Simulation summary

amorphous form of InGaZnO<sub>4</sub>, O atom (bonded to 2 In and 1 Ga; 2.98 Å from the defect) at an O vacancy with one H 2.6 Å away (charge -1; as H on metal; the missing O was bonded to 1 In, 1 Ga and 1 Zn; the metals nearest to the vacant site are In at 1.5 Å, Ga at 1.6 Å, Ga at 2.6 Å, Ga at 3.5 Å and Ga at 3.6 Å) | r²SCAN (remark: not checked against measurements; a learned potential made the glass; the structure isn't a minimum in HSE06; metals trap two of the electrons, and in HSE06 such forms are almost never as stable as charge +1; without the cell's charged background, about 0.2 eV higher per unit of positive charge; with the core hole its sign may differ) | initial-state ΔBE(O 1s) vs. the O mean in the defect-free film: 0.01 eV | defect-induced initial-state shift in the O 1s binding energy of the same atom: 0.07 eV
amorphous In-Ga-Zn oxide (In:Ga:Zn = 2:3:1), O atom (bonded to 1 In, 1 Ga and 1 Zn; 2.88 Å from the defect) at an O vacancy holding two H (charge +2; as one H on metal and a hydroxyl; the missing O was bonded to 1 In and 2 Ga; nearest metals Ga at 1.9 Å, In at 2.1 Å, Ga at 2.5 Å, In at 3.1 Å and Ga at 3.5 Å) | r²SCAN (remark: not checked against measurements; a learned potential made the glass; without the cell's charged background, about 0.2 eV higher per unit of positive charge; with the core hole its sign may differ) | initial-state ΔBE(O 1s) vs. the O mean in the defect-free film: -0.33 eV | defect-induced initial-state shift in the O 1s binding energy of the same atom: 0.11 eV